Simulation summary

Compound	Space group	System	Theory	Remark	Result
Pb7SeTe6	I4/mmm	neutral Pb vacancy (site 2 of 4), 28-atom cell, from the pure elements	r2SCAN+rVV10	doubtful: it includes the strain energy of another functional's geometry	formation energy 2.06 eV
ScAgSn	P63mc	(10-10) surface, 11.8 Å film	DFT-LDA	doubtful: it includes the strain energy of another functional's geometry	surface energy 1.60 J/m2
Pd2GeO6	No. 12	free-standing 2D crystal, 1-layer	HLE16	-	calculated band gap 1.68 eV
SnRh3(111)	No. 221	slab thickness = 4.5 Å	DFT (PBEsol)	-	density of states within about 0.2 eV of the Fermi level 1.333 states/eV per atom
BiScO4(001)	No. 13	slab thickness = 10.6 Å	HSE06 hybrid DFT	-	mean distance to the nearest neighbour 2.035 Å; distance between the film's outermost nuclei 9.769 Å; shortest distance between two atoms 1.983 Å
TiZrAg2Y2S8	No. 12	-	MS0	-	onset of strong absorption (10 per μm) 1.902 eV; reflectance at 589 nm 31.57 %; refractive index at 589 nm 3.392; extinction coefficient at 589 nm 0.733; refractive index at 193 nm 2.187; extinction coefficient at 193 nm 1.286
FeB4(10-10)	No. 194	slab thickness = 7.4 Å	PBEsol+DMFT	-	largest lasting moment of a d shell in the paramagnet 1.151 μB; largest instantaneous moment of a d shell 2.011 μB; mass enhancement of the quasiparticles 2.033
BaSi4O9	No. 188	B(Si) center (6-fold site), substitution level 1/8	WC	-	net spin moment of the cell 1 μB; largest spin moment on one atom 0.582 μB
Pt2SrAs2(010)	No. 14	slab thickness = 4.5 Å	r2SCAN meta-GGA	-	work function 3.44 eV
CsHS2O7	P-1	(010) surface, 7.6 Å film	DFT-LDA	doubtful: it includes the strain energy of another functional's geometry	surface energy 0.13 J/m2
Cu7Ag	No. 69	Co(Cu) center (site 2 of 3), substitution level 1/28	DFT (PBEsol)	-	substitution energy 0.61 eV
BiZr2Sc(110)	No. 63	slab thickness = 8.3 Å	HSE06 hybrid DFT	doubtful: it includes the strain energy of another functional's geometry	surface energy 1.66 J/m2
MgCaSb	No. 139	Sc(Ca) center, substitution level 1/18	PET-OMat-S (machine-learned potential)	-	substitution energy 0.47 eV
Fe4Bi2SO8	No. 6	mid pair	HSE06 hybrid DFT	not the ground state; doubtful: it includes the strain energy of another functional's geometry	interaction energy of the pair (negative for attraction) -0.838 eV
NbAl2KO6	No. 15	v(Nb)^0 center, supercell of 40 atoms	r2SCAN meta-GGA	-	mean outward shift of the defect site's first shell of neighbours 0.462 Å; largest shift of a host atom 1.130 Å
MnSb2(111)	No. 205	slab thickness = 3.7 Å	vdW-DF-cx	-	magnetic moment 1.01 μB/atom